First-principles data

At the PBE+D3(BJ) level, Mo3ReS8 [P-6m2] (+2% uniaxial strain along [11-20], other dimensions held) shows an average nearest-neighbor distance ⟨d$_{NN}$⟩ of 2.395 Å, a minimum first-shell distance around S of 2.387 Å and a maximum first-shell bond length around sulfur of 2.412 Å. According to PW91, Au4 Co2 Fe1 [R$\bar{3}$m, No. 166] has a calculated E$_g$ of 0.00 eV. According to SevenNet-l3i5 (machine-learned potential), Cl1 Ni3 P1 Sb2 [C2, No. 5] (-2% uniaxial strain parallel to [001]) has a strain energy of 1.510 meV atom⁻¹ and a uniaxial tensile stress (negative in compression) of -1.422 GPa. At the PBE level, Ge4S3Se5 [C2] (-1% biaxial strain in the (001) plane) shows a unit-cell edge length a of 11.14 Å, a unit cell dimension b of 5.882 Å, a length of lattice vector c of 11.13 Å, a mass density of 3.919 g cm⁻³, an average nearest-neighbor distance ⟨d$_{NN}$⟩ of 2.315 Å and a minimum first-shell distance around Ge of 2.259 Å.